Simulation summary

At the HSE06 hybrid DFT level, Ti on Hf's site next to interstitial O in monoclinic HfO2 [P21/c] (charge -1, spin 1/2, about C1 symmetry, nucleus: O with 3 Hf at 2.05 to 2.10 Å, 4.43 Å from the atom with the most spin) (remark: this charge is never the stable one) shows a ¹⁷O principal hyperfine coupling constant (smallest in magnitude) of -2.03 MHz, a ¹⁷O HFC principal value Aii (second largest in magnitude) of -2.17 MHz, a principal component of A(¹⁷O) with the largest absolute value of -11.3 MHz and a core spin-polarisation contribution to A_iso(¹⁷O) of 2.40 MHz.
According to HSE06 hybrid DFT, the Mg-Y pair (Mg_Zr–Y_Zr) in monoclinic O2Zr [P21/c] (charge 0, spin 1/2, about C1 symmetry, nucleus: O with 1 O at 1.32 Å, 1 Zr at 2.28 Å and 1 Y at 2.40 Å, 1.32 Å from the atom with the most spin) has a ¹⁷O principal hyperfine coupling constant (smallest in magnitude) of 32.1 MHz, a ¹⁷O HFC principal value Aii (second largest in magnitude) of 35.2 MHz, a principal component of A(¹⁷O) with the largest absolute value of -191 MHz and a core spin-polarisation contribution to A_iso(¹⁷O) of 61.5 MHz.
According to HSE06 hybrid DFT, substitutional Al on the Y site in cubic O3Y2 (charge -1, spin 1/2, on the Y site with 6 O at a mean 2.28 Å, about C1 symmetry, nucleus: O with 4 Y at 2.22 to 2.31 Å, 4.2 Å from the atom with the most spin) has a ¹⁷O principal hyperfine coupling constant (smallest in magnitude) of -14.0 MHz, a ¹⁷O HFC principal value Aii (second largest in magnitude) of -14.7 MHz, a principal component of A(¹⁷O) with the largest absolute value of -24.9 MHz and a core spin-polarisation contribution to A_iso(¹⁷O) of 2.08 MHz.
According to HSE06 hybrid DFT, substitutional Rh on the Ti site in tetragonal O3SrTi (charge 0, spin 1/2, about C1 symmetry, nucleus: O with 2 Ti at 1.93 to 1.98 Å and 2 Sr at 2.64 to 2.68 Å, 4.26 Å from the atom with the most spin) (remark: some of the distortion may be the host's own) has a ¹⁷O principal hyperfine coupling constant (smallest in magnitude) of 0.02 MHz, a ¹⁷O HFC principal value Aii (second largest in magnitude) of -0.03 MHz, a principal component of A(¹⁷O) with the largest absolute value of -3.44 MHz and a core spin-polarisation contribution to A_iso(¹⁷O) of 0.85 MHz.
At the HSE06 hybrid DFT level, substitutional Cr on the Al site in alpha-Al2O3 (charge +2, spin 1/2, about C1 symmetry, nucleus: O with 3 Al at 1.88 to 2.02 Å and 1 Cr at 1.94 Å, 1.94 Å from the atom with the most spin) shows a ¹⁷O principal hyperfine coupling constant (smallest in magnitude) of 1.26 MHz, a ¹⁷O HFC principal value Aii (second largest in magnitude) of -4.44 MHz, a principal component of A(¹⁷O) with the largest absolute value of 8.64 MHz and a core spin-polarisation contribution to A_iso(¹⁷O) of -1.88 MHz.
According to HSE06 hybrid DFT, Ga on In's site next to Zn on In's site in bixbyite In2O3 [Ia-3] (charge 0, spin 1/2, on the In site with 6 O at a mean 2.18 Å and the In site with 6 O at a mean 2.19 Å, about C1 symmetry, nucleus: O with 1 Ga at 2.12 Å and 2 In at 2.21 to 2.31 Å, with the most spin) (remark: a lower, rearranged state exists) has a ¹⁷O principal hyperfine coupling constant (smallest in magnitude) of 76.0 MHz, a ¹⁷O HFC principal value Aii (second largest in magnitude) of 76.7 MHz, a principal component of A(¹⁷O) with the largest absolute value of -299 MHz and a core spin-polarisation contribution to A_iso(¹⁷O) of 109 MHz.
At the HSE06 hybrid DFT level, the La-Y pair (La_Hf–Y_Hf) in zircon-type HfO4Si (charge 0, spin 1, about C1 symmetry, nucleus: O with 1 Si at 1.66 Å and 2 Hf at 2.18 to 2.29 Å, 2.26 Å from the atom with the most spin) (remark: the defect's images may have set the spin's place) shows a ¹⁷O principal hyperfine coupling constant (smallest in magnitude) of 0.87 MHz, a ¹⁷O HFC principal value Aii (second largest in magnitude) of 1.57 MHz, a principal component of A(¹⁷O) with the largest absolute value of -80.9 MHz and a core spin-polarisation contribution to A_iso(¹⁷O) of 23.1 MHz.
At the HSE06 hybrid DFT level, the B-N pair (B_Mg–N_O) in B1 MgO (charge -1, spin 1/2, about Cs symmetry, nucleus: O with 6 Mg at 2.02 to 2.12 Å, 4.02 Å from the atom with the most spin) (remark: this charge is never the stable one) shows a ¹⁷O principal hyperfine coupling constant (smallest in magnitude) of -6.87 MHz, a ¹⁷O HFC principal value Aii (second largest in magnitude) of -6.93 MHz, a principal component of A(¹⁷O) with the largest absolute value of -8.53 MHz and a core spin-polarisation contribution to A_iso(¹⁷O) of 0.24 MHz.
At the HSE06 hybrid DFT level, a vacancy of O next to a vacancy of O in rutile GeO2 [P42/mnm] (charge +1, spin 1/2, about C2h symmetry, nucleus: O with 3 Ge at 1.86 to 1.97 Å, 1.97 Å from the atom with the most spin, mean of 4 alike) shows a ¹⁷O principal hyperfine coupling constant (smallest in magnitude) of -44.3 MHz, a ¹⁷O HFC principal value Aii (second largest in magnitude) of -45.0 MHz, a principal component of A(¹⁷O) with the largest absolute value of -66.2 MHz and a core spin-polarisation contribution to A_iso(¹⁷O) of 4.93 MHz.
At the HSE06 hybrid DFT level, Sr on Hf's site next to Y on Hf's site in HfZrO4 [Pc] (polar orthorhombic phase, Hf and Zr in alternate (001) planes, charge 0, spin 1/2, about C1 symmetry, nucleus: O with 2 Zr at 2.11 to 2.13 Å, 1 O at 2.30 Å and 1 Sr at 2.45 Å, with the most spin) (remark: a lower, rearranged state exists) shows a ¹⁷O principal hyperfine coupling constant (smallest in magnitude) of 54.4 MHz, a ¹⁷O HFC principal value Aii (second largest in magnitude) of 55.8 MHz, a principal component of A(¹⁷O) with the largest absolute value of -265 MHz and a core spin-polarisation contribution to A_iso(¹⁷O) of 91.7 MHz.
At the HSE06 hybrid DFT level, substitutional Co on the Ti site in anatase O2Ti [I41/amd] (charge -1, spin 2, about Cs symmetry, nucleus: O with 2 Ti at 1.92 to 1.93 Å and 1 Co at 1.96 Å, 1.96 Å from the atom with the most spin) shows a ¹⁷O principal hyperfine coupling constant (smallest in magnitude) of -7.30 MHz, a ¹⁷O HFC principal value Aii (second largest in magnitude) of -14.7 MHz, a principal component of A(¹⁷O) with the largest absolute value of -22.9 MHz and a core spin-polarisation contribution to A_iso(¹⁷O) of 5.87 MHz.
At the HSE06 hybrid DFT level, the O-Ti pair (O_N–Ti_Al) in wurtzite AlN [P63mc] (charge -1, spin 3/2, about C1 symmetry, nucleus: O with 3 Al at 1.80 to 1.91 Å and 1 Ti at 2.16 Å, part of the defect, 2.16 Å from the atom with the most spin) shows a ¹⁷O principal hyperfine coupling constant (smallest in magnitude) of -17.1 MHz, a ¹⁷O HFC principal value Aii (second largest in magnitude) of -21.8 MHz, a principal component of A(¹⁷O) with the largest absolute value of -25.1 MHz and a core spin-polarisation contribution to A_iso(¹⁷O) of 2.20 MHz.
According to HSE06 hybrid DFT, the Mg-Mg pair (Mg_Si–Mg_Si) in low quartz (O2Si) (charge -1, spin 1/2, about C1 symmetry, nucleus: O with 1 Si at 1.56 Å and 1 Mg at 1.88 Å, 2.49 Å from the atom with the most spin) has a ¹⁷O principal hyperfine coupling constant (smallest in magnitude) of -7.87 MHz, a ¹⁷O HFC principal value Aii (second largest in magnitude) of -8.36 MHz, a principal component of A(¹⁷O) with the largest absolute value of -26.2 MHz and a core spin-polarisation contribution to A_iso(¹⁷O) of 4.61 MHz.
According to HSE06 hybrid DFT, Cu on Sn's site in rutile SnO2 [P42/mnm] (charge 0, spin 3/2, about C2v symmetry, nucleus: O with 1 Cu at 2.01 Å and 2 Sn at 2.05 Å, 2.01 Å from the atom with the most spin, mean of 4 alike) (remark: the ground state is unsure) has a ¹⁷O principal hyperfine coupling constant (smallest in magnitude) of -11.0 MHz, a ¹⁷O HFC principal value Aii (second largest in magnitude) of -13.5 MHz, a principal component of A(¹⁷O) with the largest absolute value of -37.1 MHz and a core spin-polarisation contribution to A_iso(¹⁷O) of 7.67 MHz.